First-principles data

Formula  System  Theory  Remark  Eb,n (classical, CC diagram, q = 0 before capture) [eV]
baddeleyite-type HfO₂  manganese substitutional on hafnium, net spin 3 μB at charge 0 and 4 μB at charge -1  HISS  from an extrapolated curve; such barriers missed their lab check, and real ones can be far lower  1.72